compound; case; method; remark; vibrational frequency in the harmonic approximation [cm^-1]
α-cristobalite SiO2(101) with 4.9 single silanols per nm²; band of the O-H stretch of weakly hydrogen-bonded OH2 bonded to Y (one mode per cell) at the reacting site after the step Y-O-H* + HfCl4 → Y-O-HfCl3* + HCl (earlier: YCp3 binds at O-H and loses Cp as CpH, then H2O replaces the grafted group's Cp with OH, releasing CpH (twice)), 1.6 nm² cell; rev-vdW-DF2; "such values missed their lab check in r2SCAN+rVV10; one OH had gained or lost an atom beforehand, which the equation doesn't show; the product may have lower forms"; 3496